formula & symmetry & case & theory & remark & result \\
\hline
atomic Al adsorbed on Al-terminated Al3Ta(110) precovered with 9.3 C per nm² & - & 1.4 nm² cell & rev-vdW-DF2 & the surface itself rearranges; the layer has a lower arrangement that the search missed; the search may have missed a lower arrangement of the layer; may include a further rebuilding of the surface & work function shift upon adsorption 0.22 eV; largest harmonic frequency of the adsorbed species 380 1/cm \\
hexagonal La2O3 & P-3m1 & Zr on La's site next to interstitial H, charge +1, spin 1/2, about C1 symmetry, nucleus: Zr with 5 O at 2.05 to 2.22 Å and 1 H at 2.42 Å, part of the defect, 2.42 Å from the atom with the most spin & DD-PBE0 on HSE06 geometries & this charge is never the stable one & Voronoi spin population of the atom 0.284 electrons \\
amorphous In-Zn-O with In:Zn = 2:1 & - & Zn atom (bonded to 4 O at 1.90 to 2.05 Å), melt-quench model no. 7, without defects & DFT-r2SCAN & such values missed their lab check; a learned potential made the glass & electric quadrupole interaction constant C_Q(⁶⁷Zn) 34.1 MHz; electric field gradient asymmetry parameter 0.39 \\
reaction Ni(iPr-dad)2(g) + Si2H6(g) → NiSi2(s) + 2 iPr-dad(g) + 3 H2(g) & - & iPr-dad: 1,4-diisopropyl-1,4-diazabutadiene & optB88-vdW//rev-vdW-DF2 & this method missed its lab check, putting depositions too far uphill & reaction energy (electronic) -0.29 eV; free energy of reaction, ΔG_r, at 200 °C and a partial pressure of 1 bar for each gas -2.43 eV; free energy of reaction, ΔG_r, at 300 °C and a partial pressure of 1 bar for each gas -2.84 eV; free energy of reaction, ΔG_r, at 400 °C and a partial pressure of 1 bar for each gas -3.25 eV \\
(Li, Ga)-codoped ZnO in the rocksalt structure (16.7% and 16.7% of cation sites, respectively) & - & σ = 0, single SQS configuration, Zn32Li8Ga8O48 & DFT-r2SCAN & the same calculation in r2SCAN+rVV10 missed its lab check & total energy relative to the wurtzite structure 91.3 meV per formula unit \\
purple gold & Fm-3m, no. 225 & one Br atom captured by the Al monovacancy & RPBE on rescaled r2SCAN geometries & not checked against measurements; the lowest interstitial has a host atom off its site, which may take a high barrier to reach; in the undisturbed crystal it would dissolve less, bind to vacancies much more strongly and perhaps move faster & log₁₀ c_v for 50% Br trapping at 100 °C (c_v in vacancies per host atom) -30.3; log₁₀ c_v for 50% Br trapping at 400 °C (c_v in vacancies per host atom) -16.7; log₁₀ c_v for 50% Br trapping at 800 °C (c_v in vacancies per host atom) -10.3 \\
MgO & Fm-3m & F on O's site next to Ga on Mg's site, charge +1, spin 1/2, about C4v symmetry, nucleus: Mg with 1 F at 1.95 Å and 5 O at 1.99 to 2.10 Å, 4.49 Å from the atom with the most spin & r2SCAN on HSE06 geometries & this charge is never the stable one; the isotropic part lacks core polarization & isotropic HFCC of magnesium-25 -2.84 MHz; anisotropic ²⁵Mg hyperfine coupling constant b (A∥ = a + 2b) -0.22 MHz \\
interstitial O in amorphous In-Ga-Zn oxide (In:Ga:Zn = 3:1:1) & - & charge -1, with O bonded to Ga at 2.07 Å, Zn at 2.25 Å, In at 2.32 Å & DFT-r2SCAN & a learned potential made the glass & q_Bader of that O -0.95 e \\
single Ti atom adsorbed on clean orthorhombic NiSi(010) (Pnma axes, b shortest) & - & - & r2SCAN+rVV10 & the thin slab distorts; the surface is metastable, as it has a lower form & nearest-neighbour distance to Ni at the saddle point for the most facile hop 2.28 Å; saddle-point height over the outermost atom of the clean surface, lowest-energy hopping path 0.31 Å; net Bader charge at the saddle point of the lowest-energy hopping path 1.30 e; magnitude of the adatom's Hirshfeld spin moment at the transition state of the lowest-barrier hop 0.00 Bohr magnetons \\
Hf0.5Zr0.5O2:Gd (Pca2₁, 6.25% cation-site substitution, 1.56% of O sites vacant for charge balance) & - & (001) thin film, in-plane biaxial strain +2%, one Hf15Zr15Gd2O63 quasirandom supercell, homogeneous ferroelectric switching along the Pbcm path in which O²⁻ penetrates the cation planes & r2SCAN+rVV10 & this method missed its lab check; real films switch at far lower fields & E_c (intrinsic, max. path slope, forward) 16.1 MV/cm; E_c,int from the path's maximum slope, backward direction 15.4 MV/cm \\
extra hydrogen atom in an interstitial position near the (001) Si/SiO2 boundary (atomistic model 3) & - & depth of 1.3 Å in amorphous SiO2 from interface 1, 1 Si neighbor(s) in charge state +1, 1 Si neighbor(s) in charge state -1 & DFT-HSE06 & one site in one model; one charge is only metastable; its rebonding leaves an atom further out short of a bond; this method missed its lab check; includes rebonding & offset ΔQ of the potential energy minima in the configuration coordinate diagram, +1/-1 12.0 amu^½ Å \\
gas-phase ligand-exchange reaction MoI4 + BCl3 → MoClI3 + BCl2I & - & - & PBE0-D3(BJ)//ωB97X-D3(BJ) & not checked against measurements & H(TS) − H(separated reactants) at 298 K for triplet step 1 of 2 7.5 kJ/mol \\
rutile TiO2 & P42/mnm & Ir on Ti's site, net spin 3 μB at charge +2 and 2 μB at charge +1 & DFT-r2SCAN & depends on the cell's size & generalized coordinate change ΔQ, charge states +2/+1 1.27 amu^½ Å; maximum atomic displacement between charge states +2 and +1 0.08 Å \\
outward diffusion of H at the TiN(100) surface & - & 9.8 atoms of H per nm² adsorbed (7 per cell), weakest-bound atom's move from its most favourable site 2.15–4.3 Å below the surface to its most favourable site at most 2.15 Å below, the others remaining on the surface, no tunnelling contribution & r2SCAN+rVV10 + harmonic transition-state theory on rescaled rev-vdW-DF2 geometries and vibrations & not checked against measurements & log10 k (k in s⁻¹) at 200 °C 8.6; log10 k (k in s⁻¹) at 300 °C 9.4; log10 k (k in s⁻¹) at 400 °C 10.0 \\
a 4-atom Fe cluster on bare β-Si3N4(0001) & - & unreacted with the surface & DFT-PBEsol & the same calculation in r2SCAN+rVV10 missed its lab check; an atom lies within the surface; the surface is metastable, as it has a lower form & E_upright/heaped − E_flat -0.44 eV \\
Mo(C6H6)2* → Mo(C6H6)* + C6H6* on silicon-terminated tetragonal MoSi2(112) with 3.6 preadsorbed N(CH3)2/nm² & - & supercell area of 1.65 nm² & harmonic transition-state theory on optB88-vdW//rev-vdW-DF2 & the same calculation in rev-vdW-DF2 missed its lab check on clean surfaces' barriers; the barrier may be too high, as the path starts above the reactants' lowest state; only an estimate, as no saddle converged; may be too fast, as any rise to the separated fragments isn't counted & log10 k_fwd (s⁻¹) at 200 °C -10.4; log10 k_fwd (s⁻¹) at 300 °C -6.3; log10 k_fwd (s⁻¹) at 400 °C -3.5; log10 γ (reaction probability per gas-phase collision with the surface, no blocking by the layer, 300 °C) -15.1 \\